SiO₂/Si(111), Si dangling bond (backed by three Si, a centre of the Pb family) near the interface, at a depth of 0.9 Å in the Si from interface 2 by hybrid DFT (HSE06) (remark: one site in one model) => total spin magnetic moment (q = -1) 0.00 μ_B, shortest interatomic distance from the Si atom to a bonded neighbor, Si, charge state -1 2.364 Å, Q(Si) from IAO analysis, charge state -1 -0.28 e
Sn_Ga with added H near the a-HfO₂/a-InGa₃Zn₂O₈ interface, depth in a-InGa₃Zn₂O₈ = 2.6 Å, relative to interface 1 by hybrid DFT (HSE06) (remark: one site in one model) => total spin magnetic moment (q = +2) 0.00 μ_B
an O vacancy near the interface of Al2O3 on 4H-SiC(0001), 0.5 Å into the amorphous Al2O3 from interface 2, the C face, (000-1), of 4H-SiC against Al2O3, at a site bonded to 1 Al + 1 C by hybrid DFT (HSE06) (remark: one site in one model) => total spin magnetic moment (q = +2) 0.00 μ_B, minimum cross-vacancy C-Al distance, q = +2 4.30 Å
isolated Cl atom on free-standing pristine single-layer 1H-WS₂, where the atom lands by HSE06-D3(BJ) on r2SCAN+rVV10 geometries => magnetic moment from the integrated net spin density 1 μ_B, computed E_LUMO − E_HOMO at Γ (81 sheet atoms per periodic cell) 1.32 eV
interstitial Te inside the layer in free-standing monolayer GaTe by hybrid DFT (HSE06) (remark: the same atoms are lower as another defect; such sites, shapes and spins missed their lab check) => overall spin moment when the charge is +1 1 μ_B, overall spin moment when the charge is 0 0.0 μ_B, overall spin moment when the charge is -1 1 μ_B, overall spin moment when the charge is -2 0.0 μ_B
an O vacancy with 2 La in place of 2 Hf beside it near the interface of amorphous HfO2 on amorphous InGaZnO4, 0.0 Å into the amorphous HfO2 from interface 1 by hybrid DFT (HSE06) (remark: one site in one model) => total spin magnetic moment (q = 0) 0.00 μ_B
interstitial H near the interface of amorphous SiO2 on amorphous InGaZnO4, 5.7 Å into the amorphous SiO2 from interface 1, bonded to 1 O at charge +1, bonded to 1 Si at charge -1 by hybrid DFT (HSE06) (remark: one site in one model; its depth differs with its charge) => total spin magnetic moment (q = -1) 0.00 μ_B, nearest-neighbor distance of the H atom, to Si, charge state -1 1.466 Å, Q(H) from IAO analysis, charge state -1 -0.17 e
O vacancy near the interface of SiO₂ on Si₀.₇₅Ge₀.₂₅(001) at the in-plane lattice constant of Si, 5.6 Å deep in the a-SiO₂ layer measured from interface 2, bonded to 2 Si by hybrid DFT (HSE06) (remark: one site in one model) => total spin magnetic moment (q = 0) 0.00 μ_B, R_min(Si-Si) across the vacancy (charge 0) 2.47 Å
N vacancy near the interface of Al₀.₂₅Ga₀.₇₅N strained in-plane to the GaN(0001) lattice, in GaN, 3.6 Å from interface 2 (GaN (0001̄), N face, against Al₀.₂₅Ga₀.₇₅N), 4 Ga neighbours by hybrid DFT (HSE06) (remark: one site in one model) => total spin magnetic moment (q = -1) 0.00 μ_B, R_min(Ga-Ga) across the vacancy (charge -1) 2.67 Å
extra H atom at an interstitial site near the amorphous HfO₂/amorphous In₂O₃ interface, distance to interface 2 = 0.5 Å, in a-HfO₂, CN(O) = 1 at q = +1, CN(In) = 2 at q = -1 by hybrid DFT (HSE06) (remark: one site in one model; its depth differs with its charge) => total spin magnetic moment (q = -1) 0.00 μ_B, nearest-neighbor distance of the H atom, to In, charge state -1 1.716 Å, Q(H) from IAO analysis, charge state -1 -0.17 e
an N dangling bond (backed by three Si) with added H near the interface of Si3N4 on Si(111), 5.1 Å into the amorphous Si3N4 from interface 1 by hybrid DFT (HSE06) (remark: one site in one model) => total spin magnetic moment (q = 0) 0.00 μ_B
O vacancy with added F near the amorphous HfO₂/amorphous InGaZn₄O₇ interface, depth in a-InGaZn₄O₇ = 6.7 Å, relative to interface 1 by hybrid DFT (HSE06) (remark: one site in one model) => total spin magnetic moment (q = +1) 0.00 μ_B, nearest-neighbor distance of the F atom, to Ga, charge state +1 1.877 Å, Q(F) from IAO analysis, charge state +1 -0.55 e